## MnCu3In4 [I4/mmm]
PBEsol+DMFT results
largest long-lived d-shell local moment in the paramagnetic state: 2.736 μ_B
largest instantaneous d-shell magnetic moment: 3.050 μ_B

## palladium nickel boride (PdNi3B2) [Fmm2, orthorhombic], (110) slab, 5.6 Å film
HSE results
calculated energy gap: 0.0 eV

## intermetallic Sr2Pt4Ga3Sn [P-4m2, tetragonal], Ge(Sn) defect, 1 in 4
r²SCAN results
substitution energy E_sub: 0.0 eV

## W9Nb3S17ClTe6 [P31m, trigonal]
r²SCAN+D3(BJ) results
density of states N(E) averaged over approximately E_F ± 0.4 eV: 0.226 states/eV per atom